First-principles data

Within r2SCAN meta-GGA, SrInAl (Pnma) is found to have a net moment of 0.0 μB per atom.
Within r2SCAN+rVV10, cubic perovskite KMgH3 is found to have a net moment of 0.0 μB per atom.